Calculated properties

Ta2Pt2GeSi (Pmc21), on the lattice of Ta2Ni2GeSi by DFT (r2SCAN) -> DOS near E$_F$ (about ±0.4 eV) 0.434 states/eV per atom
InGa$_2$Sb$_3$N$_6$ (Amm2) by WC -> DOS near E$_F$ (about ±0.4 eV) 0.189 states/eV per atom